DFT results

cesium scandium indium fluoride (Cs2ScInF6) (#225) by GW (G₀W₀@r2SCAN) => computed energy band gap 6.86 eV
FeTiAsSe2 (#11) by r2SCAN+rVV10 => maximum local magnetic moment 2.64 μB, volume magnetization μ_0M 0.00 T, magnitude of the spin polarisation P at the Fermi energy 0.00 %, energy of the lowest non-ferromagnetic order relative to the ferromagnetic state -108 meV per magnetic atom
cobalt zinc boride (CoZnB) (#63) by r²SCAN => E_f -0.15 eV per atom
Sn2O4Se (#44) by r2SCAN+rVV10 => magnetization M 0.00 μ_B/atom
Mn-Co compound Mn3Co (#136) by r²SCAN => magnetization M 0.00 μ_B/atom
lanthanum silver oxide (La3AgO5) (#11) by PET-MAD, harmonic, on a structure that the potential relaxed and DFT didn't => frequency of the softest zone-centre optic mode with a machine-learning interatomic potential (negative when imaginary) 12 cm-1, ω_max(Γ) (MLIP, no LO-TO splitting) 546 cm-1, minimum phonon frequency over cell-doubling q-points with a machine-learned interatomic potential (negative values denote imaginary frequencies) 6 cm-1, imaginary soft-mode frequency from an ML potential (most negative value, 0 if none) 0 cm-1, upper limit of the phonon spectrum predicted by an ML potential 599 cm-1, first moment of the normalised phonon DOS from a machine-learned potential 246 cm-1
MgBe8C3N2 (#164) by AFQMC on cohesion (with the RPA's size correction) => E_coh (AFQMC) 4.98 eV per atom, relative correlation contribution to the cohesive energy 27 %
titanium iron antimonide (Ti2Fe3Sb) (#164) by r²SCAN => magnetization M 0.71 μ_B/atom